## langasite-type BTGS
r2SCAN results
lattice thermal conductivity in its best direction at 300 K by the Boltzmann equation in r2SCAN: 3.70 W/(m K)

## In₂As₂Te₅ (space group P3̄m1)
r²SCAN+rVV10 results
volume: 29 Å³ per atom

## Cd(OH)Cl (cadmium chloride hydroxide) (space group P3̄m1)
r²SCAN+D4 results
density: 4.48 g/cm³
energy above competing phases: 70 meV/atom

## Mn2FeWO6 (space group P1)
r²SCAN+U results
formation energy: -2.0 eV per atom